formula	space group	theory	result
KLaTe$_{2}$	R3m, rhombohedral	r²SCAN	lattice constant a 4.678 Å; lattice constant c 25.21 Å; density 4.518 g/cm³; mean distance to the nearest neighbour 3.328 Å
Al$_{4}$AsS$_{3}$	I4/mmm, tetragonal	r2SCAN+rVV10	density of states within about 0.4 eV of the Fermi level 0.301 states/eV per atom